Computed values

Ru(0001) surface with a 1/4 ML p(2×2) oxygen adlayer in hcp hollow sites, Zn atom (bonded to 2 C, and to Ru of the surface) of intact adsorbed ZnMe2, areal coverage of 0.99 per square nanometer; RPBE ΔSCF on r2SCAN+rVV10 geometries (remark: not checked against measurements; at best metastable, as a reacted form is lower); core-level Zn 2p3/2 binding-energy shift (relative to Zn bonded to 2 C in gaseous ZnMe2, after adding the adsorbate-free surface's work function) -2.26 eV